First-principles data

Ag2HgSnTe2Se2 [Fmm2], free carriers (electrons) by r2SCAN with spin–orbit coupling (remark: The undoped crystal's own electrons and holes change the coefficient by 10 μV/K or more up to 10¹⁹ per cm³ at 300 K, up to 10¹⁹ at 600 K and up to 10²⁰ at 900 K, and the second set's often at heavier doping and lower temperature too. Those values hang on the overlap, and on giving electrons and holes the same relaxation time. r2SCAN can close a real gap. HSE06 gives these bands a gap of 0.12 eV) => maximum PF/τ at room temperature 3.0 ×10¹⁰ W/(m K² s), maximum PF/τ at 600 K 10 ×10¹⁰ W/(m K² s), maximum PF/τ at 900 K 20 ×10¹⁰ W/(m K² s)
Li2BeCl4 [Pnma] by r2SCAN => c_V(298 K) 0.932 kJ/(kg K)